First-principles data

InAsF₆(022̄1) surface (R3̄, no. 148) by r²SCAN+rVV10 → E_vac − E_VBM 6.68 eV
CsBrF₄(100) surface (Immm, no. 71) by r²SCAN+rVV10 → E_vac − E_VBM 6.67 eV
TiBa₃O₅(100) surface (I4/mcm, no. 140) by r2SCAN → E_vac − E_VBM 2.60 eV
Cd3ZnS4 (I-42m), (102) surface by r2SCAN → E_vac − E_VBM 6.27 eV
CsSbO₃(0001) surface (R3̄, no. 148) by r²SCAN+rVV10 → E_vac − E_VBM 3.84 eV
SrLaMgSbO6 (Pc), (010) surface by r2SCAN → E_vac − E_VBM 6.10 eV
Ca2NiTeO6 (P21/c), (011) surface by r²SCAN+U → E_vac − E_VBM 5.39 eV
BiSr₃N(110) surface (Pm3̄m, no. 221) by r²SCAN+rVV10 → E_vac − E_VBM 1.89 eV
olivine-type SnMg₂Se₄(100) surface by r²SCAN+rVV10 → E_vac − E_VBM 6.48 eV
La2ZnTiO6 (P21/c), (111) surface by PBEsol → E_vac − E_VBM 5.92 eV
MnCd₂Te₃(112̄0) surface (P3m1, no. 156) by r²SCAN+rVV10 → E_vac − E_VBM 5.61 eV
ZnCdCa₂S₄(102) surface (I4̄2m, no. 121) by r2SCAN → E_vac − E_VBM 5.51 eV